Calculated properties

HSE06 run on CaSi2 (space group P4332) finished: highest zone-centre vibration of the computed cell = 461.0 cm⁻¹
PBEsol run on orthorhombic cesium gold oxide CsAuO2 (space group Cmcm, #63) finished: mean electronic relative permittivity = 3.542, long-wavelength refractive index (mean over directions) = 1.882